Simulation summary

Zr2VC2N [I4/mmm] / DFT-LDA / net magnetic moment: 0.03 μB per atom
TiAu2 [I4/mmm] / PBEsol+SOC / net magnetic moment: 0.10 μB per atom
MnO2 [Pnnm] / OFR2 / net magnetic moment: 0.00 μB per atom
MgVI4 [P2/m] / HLE17 / net magnetic moment: 0.50 μB per atom
Mn<sub>3</sub>Fe<sub>2</sub> [P4/mmm, no. 123] / DFT-LDA / net magnetic moment: 1.33 μB per atom
Co<sub>2</sub>Ni<sub>2</sub>Ga<sub>3</sub>Hg [Fmmm, no. 69] / r2SCAN meta-GGA / net magnetic moment: 0.31 μB per atom
FePSe [Pmn2<sub>1</sub>, no. 31] / optB86b-vdW / net magnetic moment: 0.25 μB per atom
Mn2SnNi9 [P-3m1] / HSE06 hybrid DFT / net magnetic moment: 1.12 μB per atom